Computed values

Calculations on the asymmetric 21.8° grain boundary (1 -5 3)/(1 -17 5) (Σ21) in CsCl-type IrAl with r2SCAN meta-GGA yield an excess volume per area of 0.53 Å, a shortest Al-Al distance of 2.55 Å, a shortest Al-Ir distance of 2.41 Å and a shortest Ir-Ir distance of 2.57 Å. With r2SCAN meta-GGA, we obtain for the asymmetric 43.1° grain boundary (3 -15 5)/(13 -9 3) (Σ37) in fcc Rh an excess volume per area of 0.36 Å and a shortest Rh-Rh distance of 2.34 Å. With r2SCAN meta-GGA, we obtain for the asymmetric 46.8° grain boundary (1 -12 8)/(14 -3 2) (Σ19) in fcc Ir an excess volume per area of 0.34 Å and a shortest Ir-Ir distance of 2.47 Å. With r2SCAN meta-GGA, we obtain for the I1 stacking fault on (0 0 0 1) with displacement vector 1/6[2 0 -2 3] in hcp Ru an excess volume per area of 0.04 Å and a shortest Ru-Ru distance of 2.62 Å. With r2SCAN meta-GGA, we obtain for the (3 1 0) APB (R = 1/2[1 -1 1]) in CsCl-type RhAl an excess volume per area of 0.26 Å, a shortest Al-Al distance of 2.79 Å, a shortest Al-Rh distance of 2.45 Å and a shortest Rh-Rh distance of 2.83 Å. With r2SCAN meta-GGA, we obtain for the antiphase boundary on (1 1 0) with displacement vector 1/2[1 -1 0] in L12 Al3Lu an excess volume per area of 0.20 Å, a shortest Al-Al distance of 2.84 Å, a shortest Al-Lu distance of 2.89 Å and a shortest Lu-Lu distance of 3.23 Å. With r2SCAN meta-GGA, we obtain for the FeB-type TiSi 78° (1 -2 4)/(-1 0 1) asymmetric GB (remark: a lower structure may exist) an excess volume per area of 0.22 Å, a shortest Si-Si distance of 2.31 Å, a shortest Si-Ti distance of 2.45 Å and a shortest Ti-Ti distance of 2.71 Å. Calculations on the Al-rich antiphase boundary on (1 1 1) with displacement vector 1/2[1 -1 1] in CsCl-type RuAl with r2SCAN meta-GGA yield an excess volume per area (against the perfect crystal with as many atoms) of 0.24 Å, a shortest Al-Al distance of 2.69 Å, a shortest Al-Ru distance of 2.52 Å and a shortest Ru-Ru distance of 2.59 Å.